DFT results

orthorhombic NbWMo2Se8 (Imm2), (010) plane strained biaxially by -0.75% by GFN1-xTB (tight binding) => N(E) within ~0.4 eV of EF 0.326 states/eV per atom
orthorhombic GeSi2O6 (C222) by PET-MAD-S 1.6 (machine-learned potential) => volume 15 Å³ per atom
trigonal Ge2Ga2Se5 (P-3m1) by rev-vdW-DF2 => formation energy per atom -0.3 eV atom⁻¹
orthorhombic Cr2GeO4F2 (Pnma) by r2SCAN+rVV10 (remark: not the ground state; doubtful) => direction-averaged hole mass mh (harmonic mean) 5.590 m_0
B1 TiC, (001) plane strained biaxially by +1.5% by PBEsol => wavenumber of the lowest-lying optical phonon at the Brillouin zone centre (negative if imaginary) 499.8 cm⁻¹
rhombohedral Al2NP (R3m) by PBEsol => density 2.747 g/cm3, average nearest-neighbor distance 2.027 Å, lattice parameter along the a axis 3.447 Å, c lattice constant 17.44 Å, mean radius of the first coordination shell around the aluminum site 2.082 Å
orthorhombic CuGaCl4 (Cmmm), pressurized to 6 GPa by SCAN => calculated VBM–CBM gap 0.6 eV
cubic Mg3Ni20P6 (Fm-3m) by PBE => magnetization M 0.0 μB/atom
orthorhombic K2CuAs (Cmcm), (001) plane strained biaxially by -2.25% by PBE0 => calculated minimum direct band gap 2.619 eV
LaYTa2O8 (C2) by SevenNet-l3i5 (machine-learned potential) => wavenumber of the lowest-lying optical phonon at the Brillouin zone centre (negative if imaginary) 100.2 cm⁻¹
monoclinic Sn3PtSe8 (C2/m), (001) plane strained biaxially by +1%, remaining dimensions unchanged by HSE06@PBE => calculated VBM–CBM gap 0.9 eV
monoclinic Ta3Nb3C2N4 (Pm), (010) plane strained biaxially by -1% by PBE => lattice parameter along the a axis 5.171 Å, lattice constant b 5.894 Å, c lattice constant 5.247 Å, density 10.75 g/cm3, average nearest-neighbor distance 2.088 Å, shortest Ta–X distance (X in the first shell) 2.030 Å
GaAlN2 (P4/mmm), +1.6% biaxial strain in the (001) plane by SevenNet-0 (machine-learned potential) => strain energy Es 3.603 meV/atom, average of the two in-plane principal stresses (tension taken as positive) 4.117 GPa
monoclinic CdZn2Te3 (Cm), Cm ordered phase, 44% dissimilar pairs by PBE => formation energy per atom -0.4 eV atom⁻¹
monoclinic Ga6P2AsSb3 (Pm), (001) plane strained biaxially by -2.4% by PW91 => strain energy Es 12.45 meV/atom, average of the two in-plane principal stresses (tension taken as positive) -3.355 GPa
cubic TiSiO4 (F-43m), pressurized to 5 GPa by PBE+SOC => CBM effective mass 3.50 m_0